Computed values

AuCoLa2Mg in No. 123 / WC / calculated energy band gap: 0.00 eV
ordered GeS0.25Se0.5Te0.25 in No. 6 / rev-vdW-DF2 / electron effective mass m*: 0.27 m0
AlGa6AsSb6 in No. 160, under biaxial strain of -2% in the (0001) plane / r2SCAN / electronic density of states near the Fermi level (within about 0.4 eV): 0.035 states/eV per atom / strain-induced change in total energy: 9.557 meV/atom / average in-plane normal stress (+ tensile, − compressive): -2.754 GPa
In4Al2Sb3As3 in P-4m2 / HSE06 (remark: doubtful) / 589 nm extinction coefficient: 0.644
KSeO4 in No. 2 / HSE06 / calculated minimum direct energy gap: 5.389 eV
Cu3PbO4 in No. 7 / r2SCAN (remark: doubtful: it includes the strain energy of another functional's geometry) / formation energy: -0.65 eV/atom
PtSnVTe6 in No. 8 / r2SCAN / average volume per atom: 28.8 Å³ per atom
Zr2AuNiCu2In2 in P-4m2 / r2SCAN / average volume per atom: 16.9 Å³ per atom
TiCdRb2O4 in No. 82, lattice fixed to that of K2CdTiO4 / DD-r2SCANH / calculated energy band gap: 6.32 eV
ordered Ba0.75Sr0.25PdTe in No. 5, under biaxial strain of +0.75% in the (010) plane / HSE06 / calculated minimum direct energy gap: 0.812 eV
Ge7Si6C3 in No. 160, under an applied pressure of 6 GPa / GFN1-xTB (tight binding) / calculated energy band gap: 0.00 eV
ordered Sr0.5Ca0.5HfO3 in No. 123 / SevenNet-0 (machine-learned potential) / average volume per atom: 14.0 Å³ per atom
ordered SnS0.2Se1.6Te0.2 in No. 156 / r2SCAN+D3(BJ) / electronic density of states near the Fermi level (within about 0.4 eV): 0.117 states/eV per atom
TaVPt8 in Cmmm / optB88-vdW (remark: doubtful: it includes the strain energy of another functional's geometry) / formation energy: -0.34 eV/atom
CuRhF6 in No. 8 / r2SCAN (remark: doubtful: the gap is so narrow that the bands may be crossed or inverted) / calculated energy band gap: 0.07 eV
BaCaIn2Bi4 in Imma / r2SCAN / average volume per atom: 33.4 Å³ per atom
ordered In0.5Al0.5P0.5As0.5 in No. 31 / SCAN / calculated minimum direct energy gap: 1.701 eV
chalcopyrite ZnSiP2 in I-42d, -0.8% biaxial strain in the (110) plane / GLLB-SC / electron effective mass m*: 0.37 m0 [measured: unstrained ZnSiP2 (I-42d): electron mass = 0.11 m_e]
S in No. 15 / HSE06+BSE / Eb^exc of the direct-exciton ground state: 0.665 eV / optical gap (lowest bright exciton): 2.467 eV
ordered Ge0.875Si0.125 in No. 115, under biaxial strain of -2.4% in the (001) plane / r2SCAN / strain-induced change in total energy: 13.03 meV/atom / average in-plane normal stress (+ tensile, − compressive): -3.820 GPa
MgS in F-43m / MS1 / calculated energy band gap: 4.41 eV
Co6VGe in No. 123 / optB86b-vdW+SOC / electronic density of states near the Fermi level (within about 0.2 eV): 1.236 states/eV per atom / max. atomic spin moment ms: 1.433 μ_B / magnitude of the largest atomic orbital magnetic moment: 0.115 μ_B
Ag3Ru4W in No. 139 / r2SCAN / single-crystal elastic constant C33: 249.5 GPa / single-crystal elastic constant C44: 113.3 GPa / Poisson's ratio from the Hill-averaged bulk and shear moduli: 0.327 / longitudinal wave velocity of the polycrystalline aggregate: 5.014 km/s / transverse elastic wave velocity in the polycrystal: 2.542 km/s / θD^el: 343.2 K
C10H8I2N2Pt in C2/c / r2SCAN+D3(BJ) (remark: without LO-TO splitting) / top zone-centre optical mode: 3210 1/cm